Computed values

LAK on r2SCAN geometries gives an O atom (bonded to 1 In and 2 Ga; 3.43 Å from the defect) at interstitial H (charge -1; as H on metal; nearest metals In at 1.7 Å, Ga at 2.7 Å, Zn at 3.0 Å, Zn at 3.3 Å and Ga at 3.5 Å) in amorphous InGaZnO$_{4}$ with a low mass density of 5.24 g cm⁻³ (remark: such values missed their lab check; a learned potential made the glass; usually not the lowest form at this charge) a ¹⁷O quadrupole coupling C_Q (eQV_zz/h) of 5.35 MHz.